| formula | symmetry | system | functional | remark | substitution energy E_sub [eV] |
|---|---|---|---|---|---|
| orthorhombic AgNa₂P | Cmcm, #63 | potassium-on-sodium substitution (K(Na)), 1 in 16 | PBEsol | - | 0.20 |
| CrVO4-type aluminum phosphate | - | arsenic-on-phosphorus substitution (As(P)), 1 in 8 | r²SCAN | doubtful | 4.17 |
| Ag2ZnSnS3Te | P1 | As substituting for S (site 2 of 2), 1 in 15 | SevenNet-l3i5 (machine-learned potential) | - | 1.08 |
| CaAu10Ag2 | P-1 | Zn substituting for Ag, 1 in 4 | optB88-vdW | doubtful: it includes the strain energy of another functional's geometry | -0.56 |
| wurtz-stannite HgCu₂SiS₄ | - | tellurium-on-mercury substitution (Te(Hg)), 1 in 4 | r²SCAN | - | 2.16 |
| RbSr2O6I | R-3 | Te substituting for I, 1 in 4 | HSE06 | - | -0.83 |
| tetragonal WCdBa₂O₆ | I4/m, #87 | calcium-on-barium substitution (Ca(Ba)), 1 in 6 | r²SCAN | - | 0.68 |
| tetragonal In₆ZnSiN₈ | P4̄2m, #111 | aluminum-on-silicon substitution (Al(Si)), 1 in 4 | r²SCAN | - | 0.77 |
| tetragonal ScAsTe | P4/nmm, #129 | germanium-on-arsenic substitution (Ge(As)), 1 in 8 | optB86b-vdW | doubtful: it includes the strain energy of another functional's geometry | 0.31 |
| orthorhombic V₃SrO₇ | Pmmn, #59 | chlorine-on-oxygen substitution (Cl(O)) (2-fold site), 1 in 28 | PBEsol | - | 2.44 |
| monoclinic calcium tungstate (CaWO₄) | C2/c, #15 | zirconium-on-calcium substitution (Zr(Ca)), 1 in 4 | r²SCAN | doubtful | 2.11 |
| monoclinic HfScTe₄ | P2/m, #10 | zirconium-on-hafnium substitution (Zr(Hf)), 1 in 4 | GAM | doubtful: it includes the strain energy of another functional's geometry | -0.25 |
| orthorhombic Al₃Pd₅ | Pbam, #55 | gold-on-palladium substitution (Au(Pd)) (next to 5 Al and 7 Pd), 1 in 20 | PBEsol | - | 0.75 |
| alpha′-InAg₃ | - | bismuth-on-silver substitution (Bi(Ag)), 1 in 24 | HSE06 | doubtful | 0.63 |
| tetragonal titanium disulfide (TiS₂) | I4₁/amd, #141 | carbon-on-sulfur substitution (C(S)), 1 in 16 | vdW-DF2 | - | 4.24 |
| A15 IrTi₃ | Pm3̄n, #223 | gallium-on-titanium substitution (Ga(Ti)), 1 in 24 | PET-OMat-S (machine-learned potential) | - | -0.05 |
| monoclinic AuZrGe₂ | C2/m, #12 | gallium-on-gold substitution (Ga(Au)), 1 in 8 | r²SCAN | - | -0.63 |
| rhombohedral PdPt₂RhSc₄ | R3̄m, #166 | nickel-on-platinum substitution (Ni(Pt)), 1 in 8 | PET-OMat-S (machine-learned potential) | - | 1.56 |
| triclinic Hg₂Cd₃MgTe₆ | P1, #1 | phosphorus-on-tellurium substitution (P(Te)) (site 1 of 6), 1 in 12 | PET-OMat-S (machine-learned potential) | - | 1.29 |
| tetragonal yttrium tetraboride (YB₄) | P4/mbm, #127 | aluminum-on-boron substitution (Al(B)) (site 1 of 3), 1 in 32 | PET-MAD-S 1.6 (machine-learned potential) | - | 4.76 |
| trigonal tantalum digermanide (TaGe₂) | P3₂12, #153 | lithium-on-germanium substitution (Li(Ge)), 1 in 18 | HSE06 | - | 0.01 |
| orthorhombic ZnCuAs | Cmc2₁, #36 | silicon-on-arsenic substitution (Si(As)), 1 in 8 | MS1 | doubtful: it includes the strain energy of another functional's geometry | 0.50 |
| Sc4CuC2Sb | P-6m2 | In substituting for Sb, 1 in 4 | PBEsol | - | 0.56 |
| orthorhombic Sn₂InAu₇Sb₂ | Fmmm, #69 | silver-on-gold substitution (Ag(Au)) (6-fold site), 1 in 14 | r2SCAN+SOC | doubtful: it includes the strain energy of another functional's geometry | 0.59 |